Calculated properties

[DFT-r2SCAN] W2TaSi2C5 (P3m1): density ρ = 9.134 g/cm^3, avg. NN distance rNN = 1.963 angstrom, unit-cell parameter a = 3.148 angstrom, c = 14.08 angstrom, average Ta-site bond length (4 nearest neighbors) = 2.050 angstrom
[AM05] RbCsSe (P4/nmm): calculated energy gap = 1.72 eV
[DFT-r2SCAN] Ti2AgCu (P4mm): unit-cell parameter a = 3.177 angstrom, c = 6.130 angstrom, density ρ = 7.169 g/cm^3, avg. NN distance rNN = 2.680 angstrom
[DFT (LDA)] Mn2FeZn (P4/mmm): total magnetic moment per atom = 1.44 Bohr magnetons per atom
[DFT-HSE06] Sr5BaO6 (C2/m): calculated smallest direct gap = 4.422 eV
[DFT-PBEsol] RbLiTeO4 (I-4): volume = 18.4 Å3/atom
[TM] Fe2Ni2Tl (R-3m): volume = 13.0 Å3/atom
[DFT-HSE06] ordered MgSe0.6Te0.4 (R3m): conduction-band effective mass = 0.21 m_e